MgRh2, (10-10) film, ca. 13 Å thick / HSE12s / D(E) averaged from about 0.2 eV below to about 0.2 eV above EF: 0.483 states/eV per atom
BaRu2As2, (101) film, slab thickness of about 8 Å, surface indexed in the ordered cell / r2SCAN meta-GGA / D(E) averaged from about 0.2 eV below to about 0.2 eV above EF: 0.820 states/eV per atom
Ti3MoRu2 in P4/mmm, no. 123, (110)-oriented surface, d_slab = 8.7 Å / HSE06 hybrid DFT / D(E) averaged from about 0.2 eV below to about 0.2 eV above EF: 0.607 states/eV per atom
ScZr2Bi in Cmcm / DFT (PBEsol) / D(E) averaged from about 0.2 eV below to about 0.2 eV above EF: 0.927 states/eV per atom
URuB4 in Cmmm, no. 65, (010)-oriented surface, d_slab = 14.0 Å / LDA+SOC / D(E) averaged from about 0.2 eV below to about 0.2 eV above EF: 1.053 states/eV per atom
Au2Ga5 in C2/c, (001) surface, 12.3 Å film / HSE06 hybrid DFT / D(E) averaged from about 0.2 eV below to about 0.2 eV above EF: 0.265 states/eV per atom
HfTiSi in P-62m, no. 189, (10-10)-oriented surface, d_slab = 18.0 Å / HSE06 hybrid DFT / D(E) averaged from about 0.2 eV below to about 0.2 eV above EF: 0.496 states/eV per atom
Ca2IrPdZn in Imm2, no. 44, (100)-oriented surface, d_slab = 6.2 Å / optB88-vdW (remark: doubtful) / D(E) averaged from about 0.2 eV below to about 0.2 eV above EF: 0.602 states/eV per atom
CsUAgSe3 in Cmcm, no. 63, (110)-oriented surface, d_slab = 12.1 Å / DFT (PBEsol) / D(E) averaged from about 0.2 eV below to about 0.2 eV above EF: 0.991 states/eV per atom / DOS spin polarization near EF: 100 % / maximum atom-resolved spin moment: 1.962 μ_B
Ti8Ta6Al in R-3, no. 148, (0001)-oriented surface, d_slab = 11.2 Å / SG4 / D(E) averaged from about 0.2 eV below to about 0.2 eV above EF: 1.474 states/eV per atom
Sc4SiPS2, (100) film, ~10 Å thick, outermost Sc replaced by Lu / HSE06 hybrid DFT (remark: doubtful) / D(E) averaged from about 0.2 eV below to about 0.2 eV above EF: 0.201 states/eV per atom
MnPd2Sn in Fm-3m, (110) surface, 6.7 Å film / r2SCAN+rVV10 / D(E) averaged from about 0.2 eV below to about 0.2 eV above EF: 0.380 states/eV per atom / maximum atom-resolved spin moment: 4.467 μ_B